Within DFT-r2SCAN, Zr2AlGe (space group P21/m) is found to have a line resistivity at 8 nm linewidth and 300 K (square cross-section, r2SCAN with any spin-orbit coupling correction) of 22.0 uOhm cm, a τ_Drude (300 K, r2SCAN, SOC-corrected where applicable) of 16.6 fs, a r2SCAN Ziman electron-phonon resistivity at 77 K, SOC-corrected where applicable of 3.09 uOhm cm, a Drude plasma frequency from r2SCAN, SOC-corrected where applicable of 3.61 eV, a r2SCAN phonon-limited temperature coefficient of resistivity α at 300 K with any correction for spin-orbit coupling of 0.374 % per K and a resistivity anisotropy ρ_max/ρ_min of 3.35.
Within DFT-r2SCAN, delta-Pd2Al3 is found to have a line resistivity at 8 nm linewidth and 300 K (square cross-section, r2SCAN with any spin-orbit coupling correction) of 20.4 uOhm cm, a Drude relaxation time at 300 K of 22.4 fs, a r2SCAN Ziman electron-phonon resistivity at 77 K, SOC-corrected where applicable of 0.74 uOhm cm, a ħω_p (r²SCAN) of 5.90 eV, a r2SCAN phonon-limited temperature coefficient of resistivity α at 300 K with any correction for spin-orbit coupling of 0.387 % per K and a maximum-to-minimum directional resistivity ratio from r2SCAN with any spin-orbit coupling correction of 1.38.
tetragonal SrPd4As2 (space group P42/mnm, no. 136) was studied in DFT-r2SCAN, where its line resistivity at 8 nm linewidth and 300 K (square cross-section, r2SCAN with any spin-orbit coupling correction) equals 35.5 uOhm cm, its τ_Drude (300 K, r2SCAN, SOC-corrected where applicable) equals 10.7 fs, its r2SCAN Ziman electron-phonon resistivity at 77 K, SOC-corrected where applicable equals 7.07 uOhm cm, its Drude plasma frequency from r2SCAN, SOC-corrected where applicable equals 3.50 eV, its r2SCAN phonon-limited temperature coefficient of resistivity α at 300 K with any correction for spin-orbit coupling equals 0.350 % per K and its resistivity anisotropy ρ_max/ρ_min equals 2.06.
trigonal Y2ZrN3 (space group P-3m1, no. 164) was studied in DFT-r2SCAN, where its line resistivity at 8 nm linewidth and 300 K (square cross-section, r2SCAN with any spin-orbit coupling correction) equals 36.0 uOhm cm, its τ_Drude (300 K, r2SCAN, SOC-corrected where applicable) equals 10.6 fs, its r2SCAN Ziman electron-phonon resistivity at 77 K, SOC-corrected where applicable equals 1.32 uOhm cm, its Drude plasma frequency from r2SCAN, SOC-corrected where applicable equals 4.68 eV, its r2SCAN phonon-limited temperature coefficient of resistivity α at 300 K with any correction for spin-orbit coupling equals 0.464 % per K and its resistivity anisotropy ρ_max/ρ_min equals 1.86.
hexagonal RbY3S4 (space group P63/mmc, no. 194) was studied in DFT-r2SCAN, where its line resistivity at 8 nm linewidth and 300 K (square cross-section, r2SCAN with any spin-orbit coupling correction) equals 73.6 uOhm cm, its τ_Drude (300 K, r2SCAN, SOC-corrected where applicable) equals 5.2 fs, its r2SCAN Ziman electron-phonon resistivity at 77 K, SOC-corrected where applicable equals 14.90 uOhm cm, its Drude plasma frequency from r2SCAN, SOC-corrected where applicable equals 3.35 eV, its r2SCAN phonon-limited temperature coefficient of resistivity α at 300 K with any correction for spin-orbit coupling equals 0.357 % per K and its resistivity anisotropy ρ_max/ρ_min equals 8.47.
Within DFT-r2SCAN, hexagonal Nb3GaC2 (space group P63/mmc, no. 194) is found to have a line resistivity at 8 nm linewidth and 300 K (square cross-section, r2SCAN with any spin-orbit coupling correction) of 82.7 uOhm cm, a τ_Drude (300 K, r2SCAN, SOC-corrected where applicable) of 11.8 fs, a r2SCAN Ziman electron-phonon resistivity at 77 K, SOC-corrected where applicable of 6.23 uOhm cm, a Drude plasma frequency from r2SCAN, SOC-corrected where applicable of 2.55 eV, a r2SCAN phonon-limited temperature coefficient of resistivity α at 300 K with any correction for spin-orbit coupling of 0.450 % per K and a maximum-to-minimum directional resistivity ratio from r2SCAN with any spin-orbit coupling correction of 1.73.
NaCl-type zirconium monoarsenide was studied in DFT-r2SCAN, where its line resistivity at 8 nm linewidth and 300 K (square cross-section, r2SCAN with any spin-orbit coupling correction) equals 48.1 uOhm cm, its τ_Drude (300 K, r2SCAN, SOC-corrected where applicable) equals 3.2 fs, its r2SCAN Ziman electron-phonon resistivity at 77 K, SOC-corrected where applicable equals 8.13 uOhm cm, its Drude plasma frequency from r2SCAN, SOC-corrected where applicable equals 6.12 eV, its r2SCAN phonon-limited temperature coefficient of resistivity α at 300 K with any correction for spin-orbit coupling equals 0.348 % per K and its maximum-to-minimum directional resistivity ratio from r2SCAN with any spin-orbit coupling correction equals 1.00.
Within DFT-r2SCAN, trigonal Ti3MoAl2 (space group P-3m1, no. 164) is found to have a line resistivity at 8 nm linewidth and 300 K (square cross-section, r2SCAN with any spin-orbit coupling correction) of 106.3 uOhm cm, a τ_Drude (300 K, r2SCAN, SOC-corrected where applicable) of 32.1 fs, a r2SCAN Ziman electron-phonon resistivity at 77 K, SOC-corrected where applicable of 6.93 uOhm cm, a Drude plasma frequency from r2SCAN, SOC-corrected where applicable of 1.59 eV, a r2SCAN phonon-limited temperature coefficient of resistivity α at 300 K with any correction for spin-orbit coupling of 0.385 % per K and a maximum-to-minimum directional resistivity ratio from r2SCAN with any spin-orbit coupling correction of 1.15.